HSE06+D3(BJ) predicts that Te substituting for S (site 2 of 3) in Ta2PdS6 (C2/m) (1 in 18) has a substitution energy of 1.28 eV.
r2SCAN+D3(BJ) gives bismuth on the molybdenum site in majindeite (Mo3Mg2O8) (1 in 6) (remark: doubtful: it includes the strain energy of another functional's geometry) a substitution energy of 5.31 eV.
r2SCAN+rVV10 predicts that niobium on the molybdenum site in MoFeSr2O6 (I4/m) (1 in 4) (remark: doubtful: it includes the strain energy of another functional's geometry) has a substitution energy of -2.69 eV.
HSE06 predicts that lutetium on the scandium site in Sc3C2 (R-3c) (1 in 18) (remark: doubtful: the cells may differ in a second way, such as a distortion that only some of them made, so their differences needn't come from the stated change) has a substitution energy of 0.18 eV.
r2SCAN gives aluminum on the magnesium site in Zn2Hg2MgTe5 (I-4m2) (1 in 5) (remark: doubtful) a substitution energy of 1.75 eV.
r2SCAN gives cadmium on the tin site in SnSr2O4 (Cmce) (1 in 4) a substitution energy of 5.57 eV.
r2SCAN+rVV10 predicts that germanium on the carbon site (2-fold site) in CsC2N5 (C2/c) (1 in 8) (remark: doubtful: it includes the strain energy of another functional's geometry) has a substitution energy of 3.42 eV.
PET-OMat-S (machine-learned potential) predicts that gallium on the platinum site in PtRb3H5 (P4/mbm) (1 in 4) has a substitution energy of 1.31 eV.